C30H37NO6 (P1) by r2SCAN+rVV10 => d_NN(H–O) 0.98 angstrom, d_NN(C–H) 1.08 angstrom, d_NN(C–O) 1.21 angstrom, minimum C–C interatomic distance 1.35 angstrom, d_NN(C–N) 1.47 angstrom
CaY₂Mg₃ (P4/mmm) by r2SCAN => mean Bader atomic volume of calcium 18.0 Å^3, mean Bader atomic volume of yttrium 24.3 Å^3, mean Bader atomic volume of magnesium 35.6 Å^3